Al2In4P2As3Sb (space group #1) by GGA-PBEsol (remark: doubtful: it includes the strain energy of another functional's geometry) → energy of formation -0.24 eV/atom
CdCl2 (space group R-3m), sheet, 1 layer by HSE → ionization energy 8.89 eV
Zr2NbMoN4 (space group Pmm2), Pb substituting for Nb, 1 in 4 by DFT-LDA → lattice constant a 3.032 Å, lattice constant b 5.504 Å, lattice constant c 5.270 Å, mean distance from the doped site to its 6 nearest neighbours 2.459 Å, change in volume per atom 2.828 %
BaMg4La (space group #216), neutral V_La, simulation box of 24 atoms by GGA-PBEsol → mean outward shift of the defect site's first shell of neighbours 0.043 Å, largest shift of a host atom 0.126 Å
ordered Cd0.5Zn0.5Mo0.5W0.5O4 (space group #3) by DFT-LDA → volume 11.3 Å³/atom
Ta2O5 (110) surface (space group #65), thickness t = 3.7 Å by GGA-PBE (remark: doubtful: it includes the strain energy of another functional's geometry) → surface energy 0.55 J/m2
InGaZnO4 (space group #160) by r²SCAN → volume 11.6 Å³/atom
W2Mo (001) surface (space group #139), thickness t = 9.4 Å by GGA-PBEsol → work function 4.25 eV